First-principles data

With CCSD(T)//ωB97X-D3(BJ), we obtain for the gas-phase dissociative electron attachment e⁻ + TiF(NH2) → Ti(NH2) + F⁻ (remark: not checked against measurements) a minimum energy thermochemically required for the reaction at 0 K of 3.29 eV.
With HSE06//r2SCAN+rVV10, we obtain for the initially clean wurtzite ZnO(10-10) surface after adsorption of 4.5 H atoms per nm² (in-plane supercell area: 1.34 nm2) a ΔE_vac vs. the unmodified surface (referenced to the potential deep in the slab) of -0.63 eV.
With HSE, we obtain for the Ti_Si defect in elemental silicon (most stable geometry for each charge state) a Fermi level above E_V at which the stable charge state changes between 0 and -1, for a hydrostatic volume change of -1.5% of 0.952 eV, a Fermi level above E_V at which the stable charge state changes between 0 and -1, for a hydrostatic volume change of +1.5% of 0.936 eV, a (0/-1) transition level above the valence band maximum under -2% biaxial (001) in-plane strain, for the lowest-energy orientation of 0.790 eV, a (0/-1) transition level above the valence band maximum under +2% biaxial (001) in-plane strain, for the lowest-energy orientation of 0.709 eV, a thermodynamic transition level (0/-1) relative to the valence band maximum, uniaxial stress along [110] giving -1% strain, energetically preferred orientation of 0.858 eV and a thermodynamic transition level (0/-1) relative to the valence band maximum, uniaxial stress along [110] giving +1% strain, energetically preferred orientation of 0.894 eV.
With transition-state theory on ωB97M(2)//PBE0-D3(BJ), we obtain for the gas-phase reaction Ta(nBu)Cl4 → TaHCl4 + C4H8 (C4H8: 1-butene) (remark: not checked against measurements; the saddle lies below the separated products) a log10[k∞(200 °C)/s⁻¹] of 3.1, a log10[k∞(300 °C)/s⁻¹] of 4.9 and a log10[k∞(400 °C)/s⁻¹] of 6.1.
Calculations on the CH3CCCCH2/Mo(110) adsorption system with optB88-vdW//rev-vdW-DF2 (remark: the same calculation in rev-vdW-DF2 missed its lab check) yield an E_form using CH4 gas and H2 gas as references of 3.63 eV.
With rev-vdW-DF2//r2SCAN+rVV10, we obtain for HCHO on hydroxylated anatase TiO2(001) with 4.7 terminal OH per nm² (non-dissociative adsorption, θ = 0.78 nm⁻²) (remark: not checked against measurements; the real surface's reconstruction is left out; at best metastable, as a reacted form is lower in r2SCAN+rVV10) an adsorption energy (negative if bound) of -0.53 eV.
With HSE, we obtain for the C_O defect in zirconium oxide (P42/nmc, tetragonal) a shortest C–O bond length, q = +6 of 1.27 angstrom, a C displacement from the ideal lattice site, charge state +6 of 1.86 angstrom, a shortest C–Zr bond length, q = -2 of 2.06 angstrom and a C displacement from the ideal lattice site, charge state -2 of 0.17 angstrom.
Calculations on an O atom (bonded to 2 Ga and 2 Zn at 1.89 to 2.15 Å) in a-InGaZnO4 cooled at a rate of 270 × 10¹² K/s (pristine, quenched model 7) with LAK on r2SCAN geometries (remark: such values missed their lab check; a learned potential made the glass) yield a ¹⁷O quadrupolar coupling constant C_Q of -2.22 MHz.